{"compound": "InGaZnO4 (amorphous)", "system": "Ga atom (bonded to 4 O; 3.78 Å from the defect) at interstitial H (charge -1; as a hydroxyl; nearest metals In at 2.4 Å, Zn at 2.5 Å, Ga at 2.6 Å, Zn at 2.9 Å and In at 3.0 Å)", "method": "HSE06 on r²SCAN geometries", "remark": "such values missed their lab check; a learned potential made the glass; the structure isn't a minimum in HSE06; it may ionize in a larger cell; metals trap two of the electrons, and in HSE06 such forms are almost never as stable as charge +1", "⁷¹Ga NMR quadrupolar coupling parameter C_Q [MHz]": 7.6}